Calculated properties

[WC] Ga2SeSTe [Cc, no. 9] (remark: doubtful: it includes the strain energy of another functional's geometry): energy of formation = -0.5 eV per atom
[GGA-PBEsol] BAl4Sb3As2 [R3m]: energy of formation = 0.1 eV per atom
[GGA-PBEsol] Fe6SbSi [P4/mmm, no. 123]: energy of formation = -0.1 eV per atom
[DFT-LDA] ordered Ga0.5Al0.5BAs2 [Amm2, no. 38]: energy of formation = 0.0 eV per atom
[WC] AuNaK2F6 [Fm-3m, no. 225] (remark: doubtful: it includes the strain energy of another functional's geometry): energy of formation = -2.0 eV per atom
[HSE] Ta2NbC2 [R-3m, no. 166]: energy of formation = -0.8 eV per atom
[mBEEF] CaScPt2Al [I-4m2]: energy of formation = -1.1 eV per atom
[r2SCAN+rVV10] Tl3LiFr2Cl6 [Amm2, no. 38]: energy of formation = -1.6 eV per atom